First-principles data

crystal & space group & functional & bulk modulus B$_0$ [GPa] \\
\hline
cubic VSb$_3$Rh$_{12}$ & Im-3m & PET-OMAD-S (machine-learned potential) & 221 \\
cubic PdPtHfMg & F-43m & PET-OMat-S (machine-learned potential) & 142 \\
monoclinic Al$_4$Si$_4$TeSe$_3$ & Pm & r²SCAN+rVV10 & 37 \\
Zr3Ir2PdAl3 & P-62m & PBEsol & 167 \\
triclinic Pt$_3$Ni$_3$Pd$_2$Fe$_2$ & P1 & EAM (force field) & 203 \\
TaNb4V2N7 & P-6m2 & PET-OMat-S (machine-learned potential) & 317 \\
trigonal AlRe$_8$Ti$_2$Zr & P3m1 & MACE-MPA-0 (machine-learned potential) & 279 \\
Y2Pd6In & P-3m1 & MACE-MPA-0 (machine-learned potential) & 105 \\